PET-MAD-S 1.6 (machine-learned potential) gives B2AsN (space group R3m) (remark: doubtful: the cell is unstable against strain in DFT) an elastic stiffness constant C11 of 240.1 GPa, an elastic stiffness constant C12 of 219.2 GPa, an elastic stiffness constant C13 of 87.27 GPa, an elastic stiffness constant C33 of 549.2 GPa and an elastic stiffness constant C44 of 129.9 GPa.
PBEsol gives Na3MnCl5 (space group I4/mcm) (remark: doubtful: the cell is unstable against strain in DFT) an elastic stiffness constant C11 of 24.95 GPa, an elastic stiffness constant C12 of 13.30 GPa, an elastic stiffness constant C13 of 14.14 GPa, an elastic stiffness constant C33 of 22.97 GPa and an elastic stiffness constant C44 of -1.37 GPa.
PBEsol gives AsAlNSb (space group P3m1) (remark: doubtful: the cell is unstable against strain in DFT) an elastic stiffness constant C11 of -152.6 GPa, an elastic stiffness constant C12 of 301.0 GPa, an elastic stiffness constant C13 of 50.50 GPa, an elastic stiffness constant C33 of 116.0 GPa and an elastic stiffness constant C44 of 10.45 GPa.
PET-OMat-S (machine-learned potential) predicts that PdTiNi2Ge2 (space group P-6m2) has an elastic stiffness constant C11 of -286.5 GPa, an elastic stiffness constant C12 of 652.9 GPa, an elastic stiffness constant C13 of 61.70 GPa, an elastic stiffness constant C33 of 281.3 GPa and an elastic stiffness constant C44 of -21.25 GPa.
PET-OMat-S (machine-learned potential) predicts that AuAg2In2 (space group I4mm) has an elastic stiffness constant C11 of 63.44 GPa, an elastic stiffness constant C12 of 71.94 GPa, an elastic stiffness constant C13 of 55.27 GPa, an elastic stiffness constant C33 of 92.83 GPa and an elastic stiffness constant C44 of 22.19 GPa.
MACE-MPA-0 (machine-learned potential) gives Y2Rh6Al3B (space group P-6m2) an elastic stiffness constant C11 of 60.40 GPa, an elastic stiffness constant C12 of 253.3 GPa, an elastic stiffness constant C13 of 113.9 GPa, an elastic stiffness constant C33 of 246.0 GPa and an elastic stiffness constant C44 of 60.30 GPa.
SevenNet-0 (machine-learned potential) gives MgPt5Al4 (space group P4/mmm) an elastic stiffness constant C11 of 156.4 GPa, an elastic stiffness constant C12 of 156.8 GPa, an elastic stiffness constant C13 of 178.6 GPa, an elastic stiffness constant C33 of 208.9 GPa and an elastic stiffness constant C44 of 25.82 GPa.
EAM (force field) gives Ta2CoCu (space group I4/mmm) an elastic stiffness constant C11 of 179.0 GPa, an elastic stiffness constant C12 of 193.4 GPa, an elastic stiffness constant C13 of 172.8 GPa, an elastic stiffness constant C33 of 216.0 GPa and an elastic stiffness constant C44 of 100.5 GPa.
MACE-MPA-0 (machine-learned potential) predicts that HfSi4C5 (space group R3m) has an elastic stiffness constant C11 of 336.6 GPa, an elastic stiffness constant C12 of 118.7 GPa, an elastic stiffness constant C13 of 106.1 GPa, an elastic stiffness constant C33 of 362.2 GPa and an elastic stiffness constant C44 of -49.92 GPa.
PET-OMAD-S+D3(BJ) (machine-learned potential) gives LuSF (space group P4/nmm) an elastic stiffness constant C11 of 101.9 GPa, an elastic stiffness constant C12 of 116.3 GPa, an elastic stiffness constant C13 of 75.10 GPa, an elastic stiffness constant C33 of 159.6 GPa and an elastic stiffness constant C44 of 51.57 GPa.
PET-MAD-S 1.6 (machine-learned potential) predicts that Cu2Ge3Se5 (space group R-3m) has an elastic stiffness constant C11 of 109.0 GPa, an elastic stiffness constant C12 of 63.26 GPa, an elastic stiffness constant C13 of 53.14 GPa, an elastic stiffness constant C33 of 115.9 GPa and an elastic stiffness constant C44 of 8.76 GPa.
PET-MAD-S 1.6 (machine-learned potential) gives Cd6Ag2Ga (space group P-3m1) an elastic stiffness constant C11 of 76.24 GPa, an elastic stiffness constant C12 of 57.69 GPa, an elastic stiffness constant C13 of 46.00 GPa, an elastic stiffness constant C33 of 93.04 GPa and an elastic stiffness constant C44 of 3.06 GPa.
SevenNet-l3i5 (machine-learned potential) gives RhCo4NiGa2 (space group R-3m) an elastic stiffness constant C11 of 279.1 GPa, an elastic stiffness constant C12 of 147.8 GPa, an elastic stiffness constant C13 of 117.0 GPa, an elastic stiffness constant C33 of 292.5 GPa and an elastic stiffness constant C44 of 29.54 GPa.
PET-OMat-S (machine-learned potential) gives USb (space group Fm-3m) an elastic stiffness constant C11 of 174.6 GPa, an elastic stiffness constant C12 of 3.14 GPa and an elastic stiffness constant C44 of -0.24 GPa.
MACE-MPA-0 (machine-learned potential) predicts that LiNi4Sb2 (space group R-3m) has an elastic stiffness constant C11 of 142.9 GPa, an elastic stiffness constant C12 of 83.92 GPa, an elastic stiffness constant C13 of 47.38 GPa, an elastic stiffness constant C33 of 79.34 GPa and an elastic stiffness constant C44 of 15.67 GPa.
PET-MAD-S 1.6 (machine-learned potential) predicts that RbAgC2N2 (space group R-3m) has an elastic stiffness constant C11 of 10.49 GPa, an elastic stiffness constant C12 of 5.99 GPa, an elastic stiffness constant C13 of 13.27 GPa, an elastic stiffness constant C33 of 60.63 GPa and an elastic stiffness constant C44 of -0.66 GPa.
PET-MAD-S 1.6+D3(BJ) (machine-learned potential) gives AgAsF4 (space group P4/mmm) an elastic stiffness constant C11 of 156.5 GPa, an elastic stiffness constant C12 of 86.56 GPa, an elastic stiffness constant C13 of 59.65 GPa, an elastic stiffness constant C33 of 148.2 GPa and an elastic stiffness constant C44 of -4.56 GPa.
r²SCAN gives SrAg2Te2 (space group P-3m1) (remark: doubtful: the cell is unstable against strain in DFT) an elastic stiffness constant C11 of 66.58 GPa, an elastic stiffness constant C12 of 33.65 GPa, an elastic stiffness constant C13 of 30.83 GPa, an elastic stiffness constant C33 of 66.03 GPa and an elastic stiffness constant C44 of -8.28 GPa.
PBEsol gives Mo3Pt2 (space group P63/mmc) (remark: doubtful: the cell is unstable against strain in DFT) an elastic stiffness constant C11 of 193.2 GPa, an elastic stiffness constant C12 of 257.5 GPa, an elastic stiffness constant C13 of 172.6 GPa, an elastic stiffness constant C33 of 340.9 GPa and an elastic stiffness constant C44 of 33.71 GPa.
SevenNet-l3i5 (machine-learned potential) gives TiSi (space group Pm-3m) (remark: doubtful: the cell is unstable against strain in DFT) an elastic stiffness constant C11 of 90.60 GPa, an elastic stiffness constant C12 of 124.7 GPa and an elastic stiffness constant C44 of 30.27 GPa.
vdW-DF2 gives carbon disulfide (CS2) (space group P42/mnm) an elastic stiffness constant C11 of 7.37 GPa, an elastic stiffness constant C12 of 7.40 GPa, an elastic stiffness constant C13 of 8.58 GPa, an elastic stiffness constant C33 of 12.10 GPa and an elastic stiffness constant C44 of 3.40 GPa.
PBEsol predicts that Al2Zr2TeSe (space group P4mm) (remark: doubtful: the cell is unstable against strain in DFT) has an elastic stiffness constant C11 of 55.01 GPa, an elastic stiffness constant C12 of 99.51 GPa, an elastic stiffness constant C13 of 65.33 GPa, an elastic stiffness constant C33 of 164.0 GPa and an elastic stiffness constant C44 of 20.43 GPa.
PET-OMat-S (machine-learned potential) gives iron(III) selenide (Fe2Se3) (space group R-3) an elastic stiffness constant C11 of 70.59 GPa, an elastic stiffness constant C12 of 32.01 GPa, an elastic stiffness constant C13 of 27.74 GPa, an elastic stiffness constant C33 of 46.47 GPa and an elastic stiffness constant C44 of 1.18 GPa.
r²SCAN gives Mg2ScPd3 (space group P4/mmm) (remark: doubtful: the k-mesh, or the interpolation on it, may be too coarse) an elastic stiffness constant C11 of 120.0 GPa, an elastic stiffness constant C12 of 96.55 GPa, an elastic stiffness constant C13 of 110.7 GPa and an elastic stiffness constant C33 of 92.11 GPa.